Formula  Space group  System  Functional  Lattice parameter a [Å]  Cell parameter along the b axis [Å]  c-axis length [Å]  Mass density [g/cm³]  Average distance from each atom to its closest neighbor [Å]  d_min(Na–first shell) [Å]
Na2CuAg3Cl6  C2, monoclinic  -1.2% biaxial strain in the (100) plane  PBEsol  12.79  5.951  8.046  3.598  2.449  2.651